Computed values

formula	space group	case	theory	remark	equilibrium E_a for diffusion via vacancies, from the ground-state site [eV]
Mo	Im-3m	dissolved Ag	PBEsol on r2SCAN geometries	the same calculation in r2SCAN missed its lab check on differences between solutes	3.73
Ru	P6_3/mmc, No. 194	dissolved Mo	r2SCAN	this method missed its lab check on differences between solutes	5.13
Cu	Fm-3m, No. 225	dissolved Ti	RPBE on r2SCAN geometries	the same calculation in r2SCAN missed its lab check on differences between solutes	1.55
Rh	Fm-3m, No. 225	dissolved Ti	PBEsol on r2SCAN geometries	the same calculation in r2SCAN missed its lab check on differences between solutes	4.21
Ir	Fm-3m, No. 225	dissolved Si	PBEsol on r2SCAN geometries	the same calculation in r2SCAN missed its lab check on differences between solutes	3.60